CuBiTeCl<sub>2</sub> (Cmcm, #63) / optB88-vdW / bulk modulus B 31 GPa
Hf<sub>4</sub>TaC<sub>5</sub> (I4/mmm, #139) / MACE-MPA-0 (machine-learned potential) / bulk modulus B 306 GPa
BaPt<sub>2</sub> (Fd-3m, #227) / GGA-PBEsol / bulk modulus B 125 GPa
SnSi<sub>5</sub>N<sub>8</sub> (Pm, #6) / GFN1-xTB (tight binding) / bulk modulus B 147 GPa
YLaSi<sub>2</sub>O<sub>7</sub> (C2, #5) / MACE-MPA-0 (machine-learned potential) / bulk modulus B 121 GPa
zincblende SiGe / LDA / bulk modulus B 85 GPa
GeSn<sub>4</sub> (R-3m, #166) / GGA-PBEsol / bulk modulus B 45 GPa
WMoS<sub>2</sub>Se<sub>2</sub> (P-6m2, #187) / rev-vdW-DF2 / bulk modulus B 57 GPa